According to r2SCAN, Ca₂YVO₆ [P2₁/c, no. 14] has a strongest infrared line of 166 cm-1, a strongest infrared line's intensity of 2072 km/mol, a total infrared intensity of 16265 km/mol and a highest polar longitudinal frequency of 718 cm-1.
According to r2SCAN+rVV10 and r2SCAN, TlTmTe₂ [R3̄m, no. 166] has a strongest infrared line of 107 cm-1, a strongest infrared line's intensity of 487 km/mol, a total infrared intensity of 738 km/mol and a highest polar longitudinal frequency of 161 cm-1.
According to r2SCAN, ErCuW₂O₈ [P1̄, no. 2] has a strongest infrared line of 794 cm-1, a strongest infrared line's intensity of 2794 km/mol, a total infrared intensity of 11016 km/mol and a highest polar longitudinal frequency of 915 cm-1.
According to r2SCAN, alpha-silver vanadium trioxide has a strongest infrared line of 661 cm-1, a strongest infrared line's intensity of 1790 km/mol, a total infrared intensity of 4172 km/mol and a highest polar longitudinal frequency of 944 cm-1.
According to r2SCAN and HSE06, AgHf2TeO8 [Cmmm] has a strongest infrared line of 509 cm-1, a strongest infrared line's intensity of 2774 km/mol, a total infrared intensity of 12709 km/mol and a highest polar longitudinal frequency of 810 cm-1.
At the r2SCAN level, CaScF₅ [C2/c, no. 15] shows a strongest infrared line of 503 cm-1, a strongest infrared line's intensity of 790 km/mol, a total infrared intensity of 2679 km/mol and a highest polar longitudinal frequency of 674 cm-1.
At the r2SCAN+U and HSE06 level, CoFe2(PO4)3 [R-3c] shows a strongest infrared line of 883 cm-1, a strongest infrared line's intensity of 5716 km/mol, a total infrared intensity of 24559 km/mol and a highest polar longitudinal frequency of 1275 cm-1.
According to r2SCAN+rVV10 and r2SCAN, Cu₂CrS₄ [P4̄2m, no. 111] has a strongest infrared line of 481 cm-1, a strongest infrared line's intensity of 431 km/mol, a total infrared intensity of 681 km/mol and a highest polar longitudinal frequency of 491 cm-1.
According to r2SCAN+U and HSE06, Y₂NiPdO₆ [P2₁/c, no. 14] has a strongest infrared line of 551 cm-1, a strongest infrared line's intensity of 958 km/mol, a total infrared intensity of 7060 km/mol and a highest polar longitudinal frequency of 668 cm-1.
At the r2SCAN+rVV10 and r2SCAN level, Ag₂AlAsSe₄ [I4̄, no. 82] shows a strongest infrared line of 338 cm-1, a strongest infrared line's intensity of 641 km/mol, a total infrared intensity of 2158 km/mol and a highest polar longitudinal frequency of 352 cm-1.
According to r2SCAN, Cu2SiS3 [Imm2] has a strongest infrared line of 314 cm-1, a strongest infrared line's intensity of 747 km/mol, a total infrared intensity of 1818 km/mol and a highest polar longitudinal frequency of 588 cm-1.
According to r2SCAN and HSE06, Ca5CuO6 [C2/m] has a strongest infrared line of 271 cm-1, a strongest infrared line's intensity of 2038 km/mol, a total infrared intensity of 8215 km/mol and a highest polar longitudinal frequency of 610 cm-1.
At the r2SCAN level, KYSiS₄ [P2₁, no. 4] shows a strongest infrared line of 563 cm-1, a strongest infrared line's intensity of 483 km/mol, a total infrared intensity of 2347 km/mol and a highest polar longitudinal frequency of 594 cm-1.
At the r2SCAN level, zinc monosulfide [P6₃mc, no. 186] shows a strongest infrared line of 273 cm-1, a strongest infrared line's intensity of 352 km/mol, a total infrared intensity of 536 km/mol and a highest polar longitudinal frequency of 343 cm-1. Measurements on ZnS (ZnS structure) find a zone-centre LO phonon of 350 cm⁻¹ (infrared reflectivity oscillator fit).
According to r2SCAN+rVV10 and r2SCAN, SiAsS [P1̄, no. 2] has a strongest infrared line of 431 cm-1, a strongest infrared line's intensity of 766 km/mol, a total infrared intensity of 1061 km/mol and a highest polar longitudinal frequency of 550 cm-1.
According to r2SCAN, Mg2AlVO6 [R3] has a strongest infrared line of 446 cm-1, a strongest infrared line's intensity of 3143 km/mol, a total infrared intensity of 11700 km/mol and a highest polar longitudinal frequency of 832 cm-1.
At the r2SCAN level, terbium oxide telluride [I4/mmm, no. 139] shows a strongest infrared line of 368 cm-1, a strongest infrared line's intensity of 2571 km/mol, a total infrared intensity of 4002 km/mol and a highest polar longitudinal frequency of 556 cm-1.
At the r2SCAN+rVV10 and r2SCAN level, iridium tribromide [C2/m, no. 12] shows a strongest infrared line of 224 cm-1, a strongest infrared line's intensity of 31.0 km/mol, a total infrared intensity of 81.0 km/mol and a highest polar longitudinal frequency of 230 cm-1.
At the r2SCAN+rVV10 and r2SCAN level, CsBaVS₄ [Pnma, no. 62] shows a strongest infrared line of 491 cm-1, a strongest infrared line's intensity of 461 km/mol, a total infrared intensity of 1618 km/mol and a highest polar longitudinal frequency of 530 cm-1.
According to r2SCAN, SrTa4O11 [P6322] has a strongest infrared line of 266 cm-1, a strongest infrared line's intensity of 4026 km/mol, a total infrared intensity of 27153 km/mol and a highest polar longitudinal frequency of 894 cm-1.
At the r2SCAN level, InGaF₆ [R3̄, no. 148] shows a strongest infrared line of 543 cm-1, a strongest infrared line's intensity of 684 km/mol, a total infrared intensity of 2002 km/mol and a highest polar longitudinal frequency of 633 cm-1.
According to r2SCAN, BaSnTeO₆ [P312, no. 149] has a strongest infrared line of 521 cm-1, a strongest infrared line's intensity of 2372 km/mol, a total infrared intensity of 5260 km/mol and a highest polar longitudinal frequency of 694 cm-1.
According to r2SCAN+rVV10 and r2SCAN, rhombohedral tungsten(IV) sulfide has a strongest infrared line of 356 cm-1, a strongest infrared line's intensity of 6.39 km/mol, a total infrared intensity of 8.72 km/mol and a highest polar longitudinal frequency of 438 cm-1.
At the r2SCAN+rVV10 and r2SCAN level, RbAuTe [Pmma, no. 51] shows a strongest infrared line of 161 cm-1, a strongest infrared line's intensity of 38.4 km/mol, a total infrared intensity of 136 km/mol and a highest polar longitudinal frequency of 207 cm-1.
According to r2SCAN, LiSrBO₃ [P2₁/c, no. 14] has a strongest infrared line of 1228 cm-1, a strongest infrared line's intensity of 1176 km/mol, a total infrared intensity of 3804 km/mol and a highest polar longitudinal frequency of 1366 cm-1.
At the r2SCAN level, Hg₂P₃Cl [C2/c, no. 15] shows a strongest infrared line of 113 cm-1, a strongest infrared line's intensity of 201 km/mol, a total infrared intensity of 725 km/mol and a highest polar longitudinal frequency of 441 cm-1.
According to r2SCAN+U and HSE06, clinopyroxene SrMnGe₂O₆ has a strongest infrared line of 765 cm-1, a strongest infrared line's intensity of 980 km/mol, a total infrared intensity of 5799 km/mol and a highest polar longitudinal frequency of 863 cm-1.
According to r2SCAN+rVV10 and r2SCAN, CaMg₂SbAs [P3m1, no. 156] has a strongest infrared line of 237 cm-1, a strongest infrared line's intensity of 724 km/mol, a total infrared intensity of 1727 km/mol and a highest polar longitudinal frequency of 286 cm-1.
According to r2SCAN, Cd₄Al₆MoO₁₆ [I4̄3m, no. 217] has a strongest infrared line of 835 cm-1, a strongest infrared line's intensity of 5774 km/mol, a total infrared intensity of 16535 km/mol and a highest polar longitudinal frequency of 947 cm-1.
According to r2SCAN+U and HSE06, MgVO₃ [Cmcm, no. 63] has a strongest infrared line of 527 cm-1, a strongest infrared line's intensity of 1212 km/mol, a total infrared intensity of 3437 km/mol and a highest polar longitudinal frequency of 1084 cm-1.
At the r2SCAN+U level, LaCoSeO₆ [P312, no. 149] shows a strongest infrared line of 502 cm-1, a strongest infrared line's intensity of 3096 km/mol, a total infrared intensity of 6280 km/mol and a highest polar longitudinal frequency of 743 cm-1.
According to r2SCAN+rVV10 and r2SCAN, In₂Te₂Se [I4₁md, no. 109] has a strongest infrared line of 223 cm-1, a strongest infrared line's intensity of 197 km/mol, a total infrared intensity of 644 km/mol and a highest polar longitudinal frequency of 234 cm-1.